Calculated properties

As2F8KRb (space group No. 5) / PBEsol / average distance from Rb to its 8 nearest neighbors 2.967 Å